Computed values

formula & symmetry & case & method & result \\
\hline
Mg$_{4}$Sb$_{2}$O$_{9}$ & #2 & - & DFT-r2SCAN & E$_{f}$ -2.4 eV/atom \\
Lu2MgTe4 & P2/m & (001) surface & r2SCAN+rVV10 & surface energy per unit area 0.4 J/m² \\
LaPt2Al & Pnma & - & DFT-r2SCAN & weighted surface energy of the Wulff shape 1.205 J/m²; percentage area of the main crystallographic form in the equilibrium habit 27 %; flatness of the crystal's equilibrium form 1.06; elongation of the equilibrium crystal shape 1.13; Wadell sphericity of the Wulff polyhedron 0.95; formation energy of a 5 nm nanoparticle -1.003 eV/atom \\
La$_{2}$Ti$_{2}$O$_{7}$ pyrochlore & - & - & r2SCAN+rVV10 & E$_{f}$ -3.6 eV/atom \\